First-principles data

Q: What does LAK on r2SCAN geometries give for O-site-doped ZnO (P63mc, [S]/([S]+[O]) = 2.78%, N_S = 1.2×10²¹ cm⁻³) (periodic array of neutral dopants, at the undoped r2SCAN lattice, no spin-orbit coupling) (remark: not checked against measurements)?
A: The impurity scattering potential for electrons (rms matrix element times cell volume) at q = 0.60 Å⁻¹ and 1.05 eV from the conduction band edge is 40 eV Å³.

Q: What does a collision-limit estimate on PBE0-D3(BJ) give for the gas-phase reaction MoF5(OEt) → MoF5 + OEt (remark: not checked against measurements)?
A: The upper bound on log10(k∞/s⁻¹) at 200 °C is -7.7, the upper bound on log10(k∞/s⁻¹) at 300 °C is -2.8 and the upper bound on log10(k∞/s⁻¹) at 400 °C is 0.6.